- fluorinated anatase TiO2(001), with 4.7 terminal F per nm², surface O atom (bonded to 2 Ti; 0.9 Å below the surface's top heavy atom; one of 6 alike): HSE06 ΔSCF on r2SCAN+rVV10 geometries (remark: its lab check passed, but had no case like this; the real surface's full reconstruction is left out) core-level O 1s binding energy (from the vacuum level, calibrated to one measured line) 536.84 eV, core-level O 1s binding-energy shift (relative to the substrate's own line) 0.09 eV
- antiferrodistortive strontium titanium trioxide, aluminum dopant on a titanium site, charge +1, spin 1, about C1 symmetry, nucleus: Al with 6 O at 1.87 to 1.94 Å, part of the defect, 1.94 Å from the atom with the most spin: hybrid DFT (HSE06) (remark: some of the distortion may be the host's own) quadrupole coupling eQVzz/h of ²⁷Al -2.93 MHz, field-gradient asymmetry η 0.09, net spin on the atom (in its Voronoi cell) -0.018 electrons, net s spin on the atom (in its PAW sphere) -0.004 electrons, net p spin on the atom (in its PAW sphere) -0.008 electrons, net d spin on the atom (in its PAW sphere) -0.006 electrons